First-principles data

Crystal, Symmetry, Functional, Result
CsRb2BiCl6, P21/c, r²SCAN+rVV10, average Bader charge of Cs 0.87 e; average Bader charge of Rb 0.87 e; average Bader charge of Bi 1.77 e; average Bader charge of Cl -0.73 e
Th2Au3Ga, Pmm2, r²SCAN, average Bader charge of Th 1.82 e; average Bader charge of Au -1.13 e; average Bader charge of Ga -0.25 e
intermetallic NiPdCu3, No. 2, r²SCAN, average Bader charge of Ni 0.02 e; average Bader charge of Pd -0.35 e; average Bader charge of Cu 0.11 e
scandium gallium oxide (ScGaO3), No. 194, r²SCAN, average Bader charge of Sc 2.13 e; average Bader charge of Ga 1.99 e; average Bader charge of O -1.37 e
C14H16O4, No. 2, r²SCAN+rVV10, average Bader charge of C 0.24 e; average Bader charge of H 0.08 e; average Bader charge of O -1.18 e
strontium lead uranium sulfide (SrPb2US6), No. 146, r²SCAN+rVV10, average Bader charge of Sr 1.55 e; average Bader charge of Pb 1.12 e; average Bader charge of U 2.20 e; average Bader charge of S -1.00 e
CsGa3, I-4m2, r²SCAN, average Bader charge of Cs 0.67 e; average Bader charge of Ga -0.22 e
Th(NO3)2(OH)2·2H2O, No. 15, r²SCAN+rVV10, average Bader charge of Th 2.92 e; average Bader charge of N 0.90 e; average Bader charge of H 0.63 e; average Bader charge of O -0.85 e